{"compound": "antiparallel bilayer of H-WTe2 on HfS2 in AbC CbC stacking", "system": "sites lettered from the bottom, anions in capitals, strained to a common lattice", "method": "optB86b-vdW", "remark": "not checked against measurements; rough, as the gap is nearly or fully closed; sensitive to the choice of valence shells", "energy relative to AbC AcA stacking [meV per unit cell]": 84.33, "vdW gap d_vdW (atomic plane to atomic plane) [Å]": 3.758}
{"compound": "gallium(III) phosphide", "system": "vacancy–Si complex (V_Ga–Si_Ga), charge -1, spin 1/2, about C1 symmetry, nucleus: P with 3 Ga at 2.35 Å, with the most spin", "method": "DD-PBE0 on HSE06 geometries", "integrated spin magnetization in the atom's Voronoi volume [electrons]": 0.543}
{"compound": "reaction SiH3SiH2* → SiH3* + SiH2* on Ni-terminated δ-Ni2Si(100) (axes b < a < c) precovered with 13.4 Si per nm²", "system": "1.05 nm² cell", "method": "harmonic transition-state theory on RPBE//rev-vdW-DF2", "remark": "the surface itself rearranges", "log₁₀ of the forward rate constant kf (s⁻¹) at 200 °C": -3.1, "log₁₀ of the forward rate constant kf (s⁻¹) at 300 °C": -0.4, "log₁₀ of the forward rate constant kf (s⁻¹) at 400 °C": 1.5, "log10 of the reverse rate coefficient in s⁻¹ per surface site at 300 °C, for unit coverages of the reacting species": -3.1}
{"compound": "gas-phase abstraction by NH2 from Co(acetylacetonate)2, giving Co(CH3C(O)CHC(CH2)O)(acetylacetonate) + NH3", "system": "acac: acetylacetonate", "method": "transition-state theory with Eckart tunneling on ωB97M-V//ωB97X-D3(BJ)", "remark": "not checked against measurements", "decadic logarithm of the fraction of reactive collisions in the infinite-pressure limit at 100 °C": -7.0, "decadic logarithm of the fraction of reactive collisions in the infinite-pressure limit at 200 °C": -6.5, "decadic logarithm of the fraction of reactive collisions in the infinite-pressure limit at 300 °C": -6.1, "decadic logarithm of the fraction of reactive collisions in the infinite-pressure limit at 400 °C": -5.8}